DFT results

Formula & Symmetry & Case & Method & Remark & Result & lab value \\
\hline
HfGeO4 & I41/a & - & HSE06 & - & calculated minimum direct band gap 6.36 eV; bandgap calculated with spin–orbit coupling (SOC) 6.20 eV & - \\
Bi13O24Tm3 & #146 & - & HSE06 & 4f levels left out & calculated VBM–CBM gap 3.44 eV & - \\
Mg2Cu3Ga & R-3m & (10-17) surface & r2SCAN & - & surface formation energy 1.43 J m⁻² & - \\
Al2CdCsGa3Se9Te3Zn3 & #1 & - & the study of doping limits (r2SCAN+rVV10, against HSE06's band edges) & - & VBM-referenced Fermi energy at the hole-doping limit 1.06 eV; upper limit of the Fermi level under n-type doping, measured down from the CBM 1.09 eV; min(n-type doping limit below CBM, p-type doping limit above VBM) 1.06 eV & - \\
Ga5IrReSi & #12 & (001) surface & r2SCAN & - & surface formation energy 1.06 J m⁻² & - \\
Bi2O2Sr5 & #55 & - & r2SCAN & - & calculated density 5.69 g/cm3; energy above the convex hull of competing phases 36 meV/atom; cohesive energy E_c 4.09 eV per atom & - \\
Ba3GeS4 & #31 & - & HSE06 & - & net magnetic moment μ 0.00 Bohr magnetons per atom & - \\
Ag2Mg2O3 & #166 & - & r2SCAN & - & B_0 142 GPa & - \\
AsBa2BiO6 & #36 & - & r2SCAN & - & net magnetic moment μ 0.00 Bohr magnetons per atom & - \\
β-O5V2 & - & - & r2SCAN+D4 & - & calculated density 3.82 g/cm3; energy above the convex hull of competing phases 24 meV/atom & O5V2 (rhombic, Pmmn): density 3.357 g/cm³ (291 K) \\
Pd8CuAg5Hg2 & P4/mmm & - & r2SCAN & - & net magnetic moment μ 0.00 Bohr magnetons per atom & - \\
HHf2N5Zr2 & #5 & - & PBEsol & - & shear modulus 146 GPa; E-modulus 359 GPa & - \\